Computed values

GeTaN3 [#169] by r²SCAN => formation energy from the elements -0.56 eV per atom
Li2Hf2IrPtAlSn [I212121] by r²SCAN => formation energy from the elements -0.89 eV per atom
Be3Pd2Fe [#123] by r²SCAN => formation energy from the elements -0.35 eV per atom
GaAg12I4 [#21], no spin by r2SCAN+rVV10 => formation energy from the elements -0.02 eV per atom
Ta2CuB2 [Pmmn] by r²SCAN => formation energy from the elements -0.67 eV per atom
V4FeMgO12 [#10] by r2SCAN+U => formation energy from the elements -2.36 eV per atom
TiPtEuTe5 [#36] by r²SCAN => formation energy from the elements -0.84 eV per atom
delafossite CuEuO2 by r²SCAN => formation energy from the elements -2.19 eV per atom
Sn2ZrS4 [#12] by r2SCAN+rVV10 => formation energy from the elements -0.99 eV per atom
MnN [#194] by r2SCAN+rVV10 => formation energy from the elements -0.43 eV per atom
RhV [#221] by r²SCAN => formation energy from the elements -0.30 eV per atom
In2PtSe5 [#166] by r2SCAN+rVV10 => formation energy from the elements -0.56 eV per atom